Simulation summary

[HSE06] beta-Si3N4 [P63/m], interstitial Ir, charge +2, spin 1/2, about Ci symmetry, nucleus: N with 3 Si at 1.78 to 1.81 Å and 1 Ir at 2.26 Å, 2.26 Å from the atom with the most spin, mean of 2 alike: principal component of A(¹⁴N) with the smallest absolute value = 1.62 MHz, ¹⁴N A-tensor eigenvalue of intermediate magnitude = 1.71 MHz, A(¹⁴N) principal value (largest in magnitude) = 2.68 MHz, core contribution to A_iso(¹⁴N) = 0.03 MHz
[HSE06] wurtzite GaN, Cd_Ga-Mg_Ga complex, charge -1, spin 1/2, about Cs symmetry, nucleus: N with 3 Ga at 1.91 to 1.92 Å and 1 Mg at 2.05 Å, 3.11 Å from the atom with the most spin: principal component of A(¹⁴N) with the smallest absolute value = 1.78 MHz, ¹⁴N A-tensor eigenvalue of intermediate magnitude = 1.78 MHz, A(¹⁴N) principal value (largest in magnitude) = 10.2 MHz, core contribution to A_iso(¹⁴N) = -2.72 MHz
[HSE06] wurtzite AlN, point defect Co_Al, charge 0, spin 2, about Cs symmetry, nucleus: N with 3 Al at 1.88 to 1.91 Å and 1 Co at 1.93 Å, 1.93 Å from the atom with the most spin, mean of 3 alike: principal component of A(¹⁴N) with the smallest absolute value = 3.58 MHz, ¹⁴N A-tensor eigenvalue of intermediate magnitude = 4.50 MHz, A(¹⁴N) principal value (largest in magnitude) = 8.41 MHz, core contribution to A_iso(¹⁴N) = -2.39 MHz